| formula | space group | functional | result |
|---|---|---|---|
| Hf4NS5 | C2/m | r2SCAN | reflectance (450 nm) 38 %; reflectance (550 nm) 47 %; reflectance (633 nm) 47 %; reflectance (650 nm) 46 % |
| YZrGe4 | Amm2, no. 38 | r2SCAN | plasma frequency 3.98 eV; rms Fermi velocity 6.81 ×10⁵ m/s; resistivity times mean free path 23.1 ×10⁻¹⁶ Ω m²; lowest plasma frequency 2.17 eV; highest plasma frequency 4.74 eV; resistivity times mean free path along best axis 16.0 ×10⁻¹⁶ Ω m² |